DFT results

- fluorinated α-Al2O3(0001) with 15.3 F/nm², reaction Al* + 3 F* + SiCl4(g) → Al vacancy + AlF2Cl(g) + SiFCl3(g) at a top Al atom (originally bonded to 3 O and 3 F), A = 1.37 nm² per surface cell: RPBE//r2SCAN+rVV10 (remark: r2SCAN+rVV10 missed its lab check on which materials etch) overall reaction energy per atom removed 2.18 eV
- α-quartz SiO2 (P3_221), nearest-neighbor C_Si–V_O pair, charge -1, spin 1/2, about C1 symmetry, nucleus: C with 2 O at 1.35 to 1.38 Å and 1 Si at 1.87 Å, part of the defect and with the most spin: hybrid DFT (HSE06) isotropic ¹³C hyperfine coupling constant 94.7 MHz, dipolar ¹³C hyperfine coupling constant T (A∥ = a_iso + 2T) 74.3 MHz, net spin within the atom's Voronoi cell 0.689 electrons, local s-channel spin population (PAW-sphere projection) 0.026 electrons, integrated p spin density inside the atomic PAW sphere 0.377 electrons
- In4AsP3 (P-43m), interstitial Ta, an ordered alloy: DD-RSH-CAM (remark: a lower state may be missing; a charge may not be stable; this method missed its lab check) highest stable defect charge state 5 e
- the reaction Si3H8* → SiH3SiH2SiH2* + H* on Si/Ti-terminated C54-TiSi2(131) (axes a < b < c): r2SCAN+rVV10//rev-vdW-DF2 (remark: the same calculation in rev-vdW-DF2 missed its lab check; it probably has a faster way to split) activation energy (Ea) relative to the adsorbed reactant state 0.28 eV, transition-state energy relative to the gas-phase reactant -2.16 eV
- rutile TiO2 with 1 Lu for Ti and 1 F for O in 8 formula units, lowest arrangement found, stress-free, space group Imm2, the ideal rutile cell's axes a ≤ b, single domain at 0 K and fixed strain: r2SCAN+rVV10 with PBEsol's Born charges and ε∞ (remark: this method missed its lab check; undoped rutile TiO2 comes out much too soft) differential permittivity along b averaged over fields from −1 to +1 MV/cm 94.0, induced polarization along b at 1 MV/cm (stiffer sense) 8.19 μC/cm2, stored energy density ∫E dP from 0 to 1 MV/cm along b, on the stiffer side of the P–E curve 4.07 J/cm³, induced polarization along b at 1 MV/cm for the field polarity with the larger response 8.28 μC/cm2, energy-storage density W at E = 1 MV/cm (E ∥ b, softer polarity) 4.10 J/cm³
- 4H-SiC (P63mc), P on Si's site next to a vacancy of Si, 4H polytype, charge -1, spin 1, on the hexagonal site of Si and the quasi-cubic site of Si, about Cs symmetry: DD-PBE0 on HSE06 geometries (remark: such values missed their lab check; not corrected for spin contamination) DSS 1818 MHz, magnitude of the zero-field splitting parameter E (spin-spin contribution only) 292 MHz
- bare (110) face of tungsten, tetrakis(ethylmethylamido)hafnium adsorbed on a full inhibitor layer of butanethiol (bound by BuSH → C4H9* + S* + ½ H2; 2.7 per nm²), slab cell with a surface area of 1.48 nm²: transition-state theory on optB88-vdW//r2SCAN+rVV10 (remark: not checked against measurements; its electronic state is in doubt; with estimated vibrations) activation energy of non-dissociative desorption at 250 °C (Arrhenius) 1.24 eV, base-10 logarithm of the rate constant for desorption of the intact molecule in s⁻¹ at 150 °C 5.6, base-10 logarithm of the rate constant for desorption of the intact molecule in s⁻¹ at 250 °C 8.5, base-10 logarithm of the rate constant for desorption of the intact molecule in s⁻¹ at 350 °C 10.4
- β-Si3N4, Pt_i, most stable configuration of each charge state: DD-r2SCAN (remark: not checked against measurements) charge-state transition level (0/2−) referenced to the VBM 4.77 eV, pressure coefficient of the energy separation from the VBM up to the (0/-2) level 3 meV/GPa, d[EC − ε(0/-2)]/dP 11 meV/GPa
- the reaction CH2CHCHCHCHCHCC* → CHCHCHCHCHCHCC* + H* on Cu(111): r2SCAN+rVV10//rev-vdW-DF2 (remark: not checked against measurements) reaction energy E_rxn, non-interacting separate adsorbates 0.25 eV
- ZnInGaO4 (R3m), Cd_In: DD-RSH-CAM (remark: may be too shallow; the host's gap may be too wide; this method missed its lab check) charge-state transition level (+/0) referenced to the VBM 1.15 eV, charge-state transition level (+/0) under the CBM 3.31 eV, charge-state transition level (0/−) referenced to the VBM 1.85 eV, charge-state transition level (0/−) under the CBM 2.62 eV
- Nb in the Mo Σ17 (530)[001] symmetric tilt GB (bcc), areal solute density 1/0.87 nm⁻²: RPBE (remark: the same calculation in r2SCAN missed its lab check) lowest segregation energy, referenced to a substitutional site in bulk Mo (negative values favour segregation) -0.17 eV
- Ru(cyclo[CCHCHCHCH]) adsorbed on Ru(10-11): RPBE//rev-vdW-DF2 (remark: the same calculation in rev-vdW-DF2 missed its lab check) formation energy referenced to solid Ru and gas-phase CH4 and H2 6.60 eV